At the hybrid DFT (HSE06) level, Mg3Nb2O8 in Cmce shows a calculated direct band gap of 6.19 eV. At the DFT (r2SCAN) level, ScMoB4 in P6/mmm shows a cell volume per atom of 9.2 Å^3/atom. At the DFT (r2SCAN) level, the (310) surface of V5C2 in C2/c shows a specific surface energy of 2.93 J m-2. According to r2SCAN+rVV10, HfZrS6 in Pm has a formation energy of -1.42 eV atom⁻¹.